According to PBEsol, an indium-for-cadmium substitution (next to 1 S and 3 Se) in Mg2Cd2S3Se (space group #156) (site fraction 1/8) (remark: doubtful: the moment doesn't fit the electron count, so bands are partly filled on this k-mesh) has a net spin moment of the cell of 0.727 μB and a largest spin moment on one atom of 0.151 μB.
At the mBEEF level, a neutral titanium-site vacancy in BaTiN2 (space group #129) (32-atom host supercell) shows a net spin moment of the cell of 4 μB and a largest spin moment on one atom of 0.704 μB.
At the mBEEF level, a manganese-for-chromium substitution in CrAl (space group #227) (site fraction 1/16) (remark: doubtful: the moment doesn't fit the electron count, so bands are partly filled on this k-mesh) shows a net spin moment of the cell of 0.823 μB and a largest spin moment on one atom of 3.388 μB.
According to TASK, a vanadium-for-tin substitution in Sr2SnO4 (space group #64) (site fraction 1/4) has a net spin moment of the cell of 1 μB and a largest spin moment on one atom of 1.067 μB.
At the r²SCAN level, Sr substituting for Ta in wolframite-type GaTaO4 (space group P2/c) (1 in 4) shows a net spin moment of the cell of 3 μB and a largest spin moment on one atom of 0.583 μB.
According to LDA, Ta substituting for Ge in stannite Cu2HgGeS4 (space group I-42m) (1 in 4) (remark: doubtful) has a net spin moment of the cell of 0.322 μB and a largest spin moment on one atom of 0.114 μB.
At the r2SCAN+D3(BJ) level, a tin-for-antimony substitution in CsRbCd2Sb2 (space group #164) (site fraction 1/8) (remark: doubtful: the moment doesn't fit the electron count, so bands are partly filled on this k-mesh) shows a net spin moment of the cell of 0.556 μB and a largest spin moment on one atom of 0.153 μB.
According to r²SCAN, a neutral N vacancy (next to 2 Ge and 1 Si) in SnGe4SiN8 (space group I-4) (28-atom cell) has a net spin moment of the cell of 1 μB and a largest spin moment on one atom of 0.110 μB.
At the r²SCAN level, a neutral germanium-site vacancy in YLuGe2O7 (space group #5) (33-atom host supercell) shows a net spin moment of the cell of 3.999 μB and a largest spin moment on one atom of 0.900 μB.
According to rVV10, a neutral W interstitial in W2MoSe2Te4 (space group P-6m2) (36-atom cell) (remark: doubtful: the moment doesn't fit the electron count, so bands are partly filled on this k-mesh) has a net spin moment of the cell of 0.665 μB and a largest spin moment on one atom of 0.087 μB.
At the PBEsol level, a neutral H interstitial in CaInGaF6 (space group P312) (27-atom cell) shows a net spin moment of the cell of 1 μB and a largest spin moment on one atom of 0.144 μB.
At the PBEsol level, a hydrogen-for-oxygen substitution (next to 4 La) in pyrochlore La2Zr2O7 (site fraction 1/28) shows a net spin moment of the cell of 1 μB and a largest spin moment on one atom of 0.065 μB.